We ran DFT-r2SCAN on MgZnO<sub>2</sub> (Pmc21) with Nb replacing 6.25% of the Zn atoms, i.e. 1.3×10²¹ Nb atoms per cm³ (ordered alloy supercell, periodic charge-neutral doping, pristine r2SCAN lattice constants, SOC not included) (remark: not checked against measurements) and found that its proportion of the CBM wavefunction residing on Nb is 1.7 % and its CBM exchange splitting ΔE<sub>ex</sub> (minority − majority) is 0.045 eV.